DFT results

crystal  symmetry  method  result
Sc2TaGe2  P4/mbm  DFT (r2SCAN)  NN Ge–Ge separation 2.62 Å; NN Sc–Ge separation 2.71 Å; NN Ta–Ge separation 2.72 Å
WPdPt<sub>6</sub>  P4/mmm  DFT (r2SCAN)  bulk modulus 268 GPa
Sr<sub>2</sub>MgPt<sub>3</sub>Sn<sub>4</sub>  P-4m2  DFT (r2SCAN)  average partial charge on strontium by Bader partitioning 1.42 e; average partial charge on magnesium by Bader partitioning 1.51 e; average partial charge on platinum by Bader partitioning -1.45 e; average partial charge on tin by Bader partitioning 0.00 e
Mg<sub>2</sub>Ni<sub>3</sub>Sn  P6<sub>3</sub>/mmc  DFT (r2SCAN)  average partial charge on magnesium by Bader partitioning 1.58 e; average partial charge on nickel by Bader partitioning -0.91 e; average partial charge on tin by Bader partitioning -0.42 e
Nd3S2Br5  Pnma  r2SCAN+rVV10  average partial charge on neodymium by Bader partitioning 2.02 e; average partial charge on sulfur by Bader partitioning -1.25 e; average partial charge on bromine by Bader partitioning -0.71 e
Ca<sub>2</sub>Ge (dicalcium germanide)  Fm-3m  DFT (r2SCAN)  r2SCAN band gap without spin-orbit coupling 0.82 eV
CsPrGeI6  P312  r2SCAN+rVV10  mean atomic volume 48.6 Å³/atom
Mg<sub>3</sub>Ir<sub>3</sub>Zn<sub>2</sub>B  P-62m  DFT (r2SCAN)  DOS(E<sub>F</sub>) 0.17 per eV per atom
NiCuSn4  P4/mmm  DFT (r2SCAN)  heat of formation -0.01 eV per atom
YFeNi<sub>4</sub>  Cmmm  DFT (r2SCAN)  elastic shear modulus 74.4 GPa; E 193 GPa; Poisson's ratio 0.29; density 7.71 g/cm3; bulk modulus 155 GPa; A<sub>U</sub> 0.15
YCoRh<sub>2</sub>Ga<sub>4</sub>  R-3m  DFT (r2SCAN)  ρλ along the worst axis 68.2 ×10⁻¹⁶ Ω m²
BaBi<sub>2</sub>Ta<sub>2</sub>O<sub>9</sub> (barium bismuth tantalate)  Cmc2<sub>1</sub>  DFT (r2SCAN)  heat of formation -2.58 eV per atom
Y<sub>3</sub>SnB  Pm-3m  DFT (r2SCAN)  electron occupation of the 2p subshell per boron atom 2.6; DOS-weighted average of E − E<sub>F</sub> over occupied B 2p states -1.26 eV
pyrochlore Sm<sub>2</sub>Tc<sub>2</sub>O<sub>7</sub>  -  DFT (r2SCAN)  mean atomic spin moment of technetium including its induced spin density 2.81 μ_B
V2Rh3Pt3  P-6m2  DFT (r2SCAN)  saturation magnetisation μ_0M_s 0.015 T; P(E<sub>F</sub>) 16 %
Tl<sub>2</sub>Ni(CN)<sub>4</sub>  P2<sub>1</sub>/c  DFT (r2SCAN)  avg. Bader vol. (Tl) 30.1 Å³; avg. Bader vol. (Ni) 10.8 Å³; avg. Bader vol. (C) 11.2 Å³; avg. Bader vol. (N) 20.8 Å³